First-principles data

Crystal, Symmetry, Case, Method, Result
Zr4Ru, R-3m, -, r2SCAN, formation energy -0.27 eV/atom
SrIn2I4, C2/m, "(100) surface, 12.2 Å film", r2SCAN, surface energy 0.05 J/m2